Calculated properties

At the PBEsol level, NaAuSe (P4/nmm) (remark: doubtful) shows an elastic constant C44 of 11.66 GPa, a Poisson's ratio (Hill average) of 0.359, a longitudinal speed of sound in a polycrystal of 2.779 km/s, a transverse speed of sound in a polycrystal of 1.302 km/s and an elastic Debye temperature of 158.3 K. In experiments on MnNiO3 (R-3), the ordered moment is 2.2 μB (for Mn, neutron diffraction). At the PBE level, ilmenite-type MnNiO3 (R-3) shows an elastic constant C44 of 95.97 GPa, a largest spin moment on one atom of 2.251 μB, a Poisson's ratio (Hill average) of 0.280, a longitudinal speed of sound in a polycrystal of 7.540 km/s, a transverse speed of sound in a polycrystal of 4.166 km/s and an elastic Debye temperature of 653.7 K. At the MACE-MPA-0+D3(BJ) (machine-learned potential) level, Ga<sub>3</sub>P<sub>2</sub>As (I-4m2) shows an elastic constant C44 of 53.84 GPa, a Poisson's ratio (Hill average) of 0.286, a Vickers hardness (empirical estimate) of 6.230 GPa, a longitudinal speed of sound in a polycrystal of 5.509 km/s, a transverse speed of sound in a polycrystal of 3.014 km/s and an elastic Debye temperature of 362.2 K. At the PET-OMat-S (machine-learned potential) level, NiIrCo<sub>6</sub> (P-6m2) shows an elastic constant C44 of 84.26 GPa, a Poisson's ratio (Hill average) of 0.270, a longitudinal speed of sound in a polycrystal of 5.257 km/s, a transverse speed of sound in a polycrystal of 2.949 km/s and an elastic Debye temperature of 434.4 K.